Sc5AlGaN7 (R3m) (-1.5% (0001) biaxial strain, out-of-plane dimension fixed) was studied in DFT (PBEsol), where its ΔE vs. the undeformed cell equals 8.833 meV/atom and its mean in-plane stress σ∥ (positive = tensile) equals -8.931 GPa. C4H9NO4Se (Pc) (+1.6% biaxial strain in the (001) plane) was studied in PET-OMat-S+D3(BJ) (machine-learned potential), where its ΔE vs. the undeformed cell equals 0.354 meV/atom and its mean in-plane stress σ∥ (positive = tensile) equals 0.377 GPa. Within rVV10, β-InSe (P63/mmc) (+1% uniaxial strain along [0001]) is found to have a ΔE vs. the undeformed cell of 0.273 meV/atom and a σ_uniaxial (tensile > 0) of 0.277 GPa. Within MACE-MPA-0 (machine-learned potential), Pb2CdSnSe2S2 (Pm) (biaxial ε∥ = +0.8%, (100) plane) is found to have a ΔE vs. the undeformed cell of 0.507 meV/atom and a mean in-plane stress σ∥ (positive = tensile) of 0.350 GPa. MnGaGe (P4/nmm) (biaxial ε∥ = +1.2%, (001) plane) was studied in rSCAN (remark: doubtful), where its ΔE vs. the undeformed cell equals 0.383 meV/atom and its mean in-plane stress σ∥ (positive = tensile) equals -0.579 GPa. ordered Mg0.5Zn0.5Te (Pmn2_1) ([100] axis strained by +3%, remaining dimensions unchanged) was studied in DFT (r2SCAN), where its ΔE vs. the undeformed cell equals 5.984 meV/atom and its σ_uniaxial (tensile > 0) equals 2.001 GPa. CaNiF6 (R-3) (biaxial ε∥ = +1.2%, (11-20) plane) was studied in PBEsol+U, where its ΔE vs. the undeformed cell equals 0.594 meV/atom and its mean in-plane stress σ∥ (positive = tensile) equals 0.593 GPa. Within DFT (PBEsol), ZnCdHg4S2Se4 (Cm) (+4.5% biaxial strain in the (100) plane, other dimensions held) is found to have a ΔE vs. the undeformed cell of 36.67 meV/atom and a mean in-plane stress σ∥ (positive = tensile) of 4.569 GPa. ordered In0.6Ga0.4As (C2) (biaxial ε∥ = +1.2%, (100) plane) was studied in DFT (PBEsol), where its ΔE vs. the undeformed cell equals 1.933 meV/atom and its mean in-plane stress σ∥ (positive = tensile) equals 1.097 GPa. Within GFN1-xTB (tight binding), a nanosheet of WS2 (+1% in-plane biaxial strain) is found to have a ΔE vs. the undeformed cell of 2.534 meV/atom and an avg. in-plane σ2D (tension > 0) of 1.340 N/m. Within GFN1-xTB (tight binding), Ru8Si (I4/mmm) (uniaxial strain ∥ [110]: +2.4%) is found to have a ΔE vs. the undeformed cell of 5.735 meV/atom and a σ_uniaxial (tensile > 0) of 4.956 GPa. ilmenite-type ZnGeO3 (R-3) (+1.5% shear strain between [1-100] and [0001]) was studied in DFT (r2SCAN), where its ΔE vs. the undeformed cell equals 0.217 meV/atom and its shear component of the stress tensor equals 0.443 GPa. Lu2S3 (R-3m) (+2% (0001) biaxial strain, out-of-plane dimension fixed) was studied in MACE-MPA-0+D3(BJ) (machine-learned potential), where its ΔE vs. the undeformed cell equals 6.990 meV/atom and its mean in-plane stress σ∥ (positive = tensile) equals 2.209 GPa. Within rigid-ion Morse (force field), inverse spinel Mg2TiO4 (Imma) (+3% (010) biaxial strain, out-of-plane dimension fixed) is found to have a ΔE vs. the undeformed cell of 19.38 meV/atom and a mean in-plane stress σ∥ (positive = tensile) of 8.697 GPa. Within DFT (r2SCAN), Al3B4P5As2 (Imm2) (+1.5% (010) biaxial strain, out-of-plane dimension fixed) is found to have a ΔE vs. the undeformed cell of 6.579 meV/atom and a mean in-plane stress σ∥ (positive = tensile) of 4.418 GPa. Within PET-OMat-S (machine-learned potential), ZrIrCo4 (F-43m) (uniaxial strain ∥ [001]: +1%) is found to have a ΔE vs. the undeformed cell of 0.797 meV/atom and a σ_uniaxial (tensile > 0) of 1.933 GPa. FeBi2F8 (C2/m) (biaxial ε∥ = +0.5%, (001) plane) was studied in PET-OMat-S (machine-learned potential), where its ΔE vs. the undeformed cell equals 0.263 meV/atom and its mean in-plane stress σ∥ (positive = tensile) equals 0.553 GPa. Within PET-OMAD-S (machine-learned potential), Ni3Ti-type TiPt3 (+1.5% (10-10) biaxial strain, out-of-plane dimension fixed) is found to have a ΔE vs. the undeformed cell of 11.22 meV/atom and a mean in-plane stress σ∥ (positive = tensile) of 7.741 GPa. Within hybrid DFT (HSE06), Sn4Si9C (Cm) (uniaxial strain ∥ [001]: -1.6%) is found to have a ΔE vs. the undeformed cell of 2.868 meV/atom and a σ_uniaxial (tensile > 0) of -2.624 GPa. WPd8 (I4/mmm) (applied [100]–[001] shear of +2.4%) was studied in MACE-MPA-0 (machine-learned potential), where its ΔE vs. the undeformed cell equals 2.611 meV/atom and its shear component of the stress tensor equals 2.269 GPa. face-centered cubic Pt (uniaxial strain ∥ [001]: -1.2%) was studied in GFN1-xTB (tight binding), where its ΔE vs. the undeformed cell equals 0.000 meV/atom and its σ_uniaxial (tensile > 0) equals 0.061 GPa. Within PET-OMat-S (machine-learned potential), Ti5Pd2NiSi8 (Pm) (biaxial ε∥ = -2%, (001) plane) is found to have a ΔE vs. the undeformed cell of 8.745 meV/atom and a mean in-plane stress σ∥ (positive = tensile) of -4.883 GPa. NiAs-type IrSn (biaxial ε∥ = +1.5%, (11-20) plane) was studied in PET-OMAD-S (machine-learned potential), where its ΔE vs. the undeformed cell equals 4.576 meV/atom and its mean in-plane stress σ∥ (positive = tensile) equals 2.452 GPa. Within PET-OMat-S (machine-learned potential), Ba2FeTaO6 (P4/mmm) (+1.6% biaxial strain in the (001) plane) (remark: not the ground state) is found to have a ΔE vs. the undeformed cell of 6.375 meV/atom and a mean in-plane stress σ∥ (positive = tensile) of 4.481 GPa. Within GFN1-xTB (tight binding), Ga3AlAs3Sb (R3m) (-2.4% biaxial strain in the (0001) plane) is found to have a ΔE vs. the undeformed cell of 10.95 meV/atom and a mean in-plane stress σ∥ (positive = tensile) of -3.083 GPa. Cd4S2SeTe (P3m1) (uniaxial strain ∥ [0001]: -1%) was studied in Stillinger-Weber (force field), where its ΔE vs. the undeformed cell equals 0.749 meV/atom and its σ_uniaxial (tensile > 0) equals -0.873 GPa. B20 CoSi (P2_13) (uniaxial strain ∥ [111]: +2%) was studied in DFT (r2SCAN), where its ΔE vs. the undeformed cell equals 4.201 meV/atom and its σ_uniaxial (tensile > 0) equals 6.404 GPa. IrMn7 (Fm-3m) (uniaxial strain ∥ [001]: +1%) was studied in DFT (r2SCAN) (remark: doubtful), where its ΔE vs. the undeformed cell equals 0.023 meV/atom and its σ_uniaxial (tensile > 0) equals -0.005 GPa. Ga7AlSe5S3 (P3m1) (+6.75% shear strain between [1-100] and [11-20]) was studied in PET-OMat-S+D3(BJ) (machine-learned potential), where its ΔE vs. the undeformed cell equals 11.90 meV/atom and its shear component of the stress tensor equals 2.380 GPa. Within PET-MAD-S 1.6 (machine-learned potential), Pt5CuP (P4/mmm) (uniaxial strain ∥ [100]: +1.2%) is found to have a ΔE vs. the undeformed cell of 1.098 meV/atom and a σ_uniaxial (tensile > 0) of 1.956 GPa. In2SbAs (P-4m2) (+1% uniaxial strain along [110]) was studied in DFT (LDA), where its ΔE vs. the undeformed cell equals 0.311 meV/atom and its σ_uniaxial (tensile > 0) equals 0.385 GPa. FeB-type TiB (biaxial ε∥ = -2.4%, (010) plane) was studied in CHGNet 0.3.0 (machine-learned potential), where its ΔE vs. the undeformed cell equals 8.335 meV/atom and its mean in-plane stress σ∥ (positive = tensile) equals -5.046 GPa.